First-principles data

AgHoPb (101̄2) surface (P6₃mc, no. 186), Ag termination above Pb and, on the other side, Pb termination above Ho₂Ag by r2SCAN => mean surface excess energy per unit area 1.02 J/m^2, mean direction-averaged surface stress (tensile positive) 1.0 N/m
strontianite (SrCO3) (Pnma), (001) surface, ending in SrO over 2 O, from the bulk band edges by HSE06 => VBM depth below vacuum 5.82 eV
cubic scandium mononitride by r2SCAN => minimum scandium–nitrogen bond distance d_min 2.25 Å
stannite CuGaSe₄Zn₂, F on the Se site by HSE06 => (+/-) thermodynamic transition level above the valence band edge 1.45 eV, (+/-) thermodynamic transition level below the conduction band edge 0.35 eV
LiB13C2 (Imma), Al on C's site by r2SCAN with HSE06 band edges => (+/0) thermodynamic transition level above the valence band edge 1.23 eV, (+/0) thermodynamic transition level below the conduction band edge 2.16 eV, (0/-) thermodynamic transition level above the valence band edge 2.27 eV, (0/-) thermodynamic transition level below the conduction band edge 1.12 eV
scheelite-type CaF₄Zn, La on the Ca site, growth conditions giving the lowest defect formation energy by r2SCAN with HSE06 band edges (remark: further charges may be stable) => formation energy (EF = Eg/2) -1.07 eV
gallium(III) arsenide, H-Se pair (Hᵢ–Se_As) by HSE06 => metastable (2+/+) thermodynamic transition level above the valence band edge 0.94 eV, metastable (2+/+) thermodynamic transition level below the conduction band edge 0.41 eV
Ga4As3P (P-43m), O on As's site, in the growth that favours it most by r2SCAN with HSE06 band edges => formation energy (EF = Eg/2) 2.42 eV
FePS (P2₁/c, no. 14), O on the S site by r2SCAN with HSE06 band edges (remark: further charges may be stable) => no. of unpaired electrons for defect charge +2 2, no. of unpaired electrons for defect charge +1 1, no. of unpaired electrons for defect charge 0 0.00, no. of unpaired electrons for defect charge -1 1
HfZrO4 (Pc), La on Hf's site next to a vacancy of O, an ordered alloy by PBE0 => (2+/+) thermodynamic transition level above the valence band edge 0.84 eV, (+/0) thermodynamic transition level above the valence band edge 4.30 eV, (0/-) thermodynamic transition level above the valence band edge 4.91 eV, (-/2-) thermodynamic transition level above the valence band edge 5.58 eV, (2-/3-) thermodynamic transition level above the valence band edge 5.59 eV
FeMn₃O₈ (R3̄m, no. 166) by r2SCAN+U+rVV10 => Mn magnetic moment 2.69 μB, Fe magnetic moment 2.00 μB
AgAl₄Se₇ (Pmn2₁, no. 31) by r2SCAN+rVV10 => calculated minimum vertical gap between the valence and conduction bands 0.09 eV